Computed values

compound; symmetry; method; result
TaV2 Laves phase; Fd-3m, no. 227; DFT (LDA); "spin moment of tantalum 0.00 μB; spin moment of vanadium 0.00 μB"
TaCl3; C2/m, no. 12; vdW-DF3-opt2; spin moment of tantalum 0.00 μB